Computed values

Fe5B2Bi (#140) by r2SCAN => volume 12.4 Å³ per atom
Be2GaF7 (R-3), temperature: 300, grain: 20, mass of: Ga, mass: 27.0 by Boltzmann equation in r2SCAN, with Ga's mass set to 27 => mean lattice thermal conductivity in grains of 20 nm at 300 K by the Boltzmann equation in r2SCAN, with one element's mass changed 3.35 W/(m K)
intermetallic MgAg3 (#194) by r2SCAN => energy of formation -0.13 eV per atom
scandium tantalum boride (ScTaB4) (#191), (0001) slab by r2SCAN => surface energy 3.37 J/m²